Computed values

compound	space group	case	functional	electron affinity χ [eV]
Sc2Zr2O7 (scandium zirconium oxide)	C2/m, No. 12	(110) surface, 15.8-Å-thick slab	r2SCAN+rVV10	2.70
WSTe	Pm, No. 6	2D form, 2 layers thick	r2SCAN	3.83
double perovskite Sr2YSbO6(010) surface	-	8.8-Å-thick slab	rev-vdW-DF2	3.66
ordered Si0.5Sn0.5(010) surface	Pnnm, No. 58	H-passivated thin film, t = 12.7 Å	HSE06	3.33